Simulation summary

N vacancy in Ta3N5 in Cmcm (site 8f at 0 0.05 0.12, in equilibrium with the phases into which the crystal would decompose) was studied in r2SCAN with HSE06 band edges (remark: further charges may be stable), where its formation energy with the Fermi level at midgap equals 0.00 eV.
Within r2SCAN+rVV10 with HSE06 band edges, a F atom occupying a Te lattice site in AgZnInTe3 in #8 (site 2a at 0.49 0 0.25, in the growth that favours it most) is found to have a formation energy with the Fermi level at midgap of 1.69 eV.
A vacancy on the O sublattice in hexagonal perovskite Ba5Ta4O15 (site 6i at 0.16 0.84 0.39, in the growth that favours it most) was studied in r2SCAN with HSE06 band edges (remark: further charges may be stable), where its formation energy with the Fermi level at midgap equals -2.00 eV.
A Cu-on-Al antisite in AgCuAl2S4 in #121 (in the growth that favours it most) was studied in r2SCAN with HSE06 band edges, where its formation energy with the Fermi level at midgap equals -0.01 eV.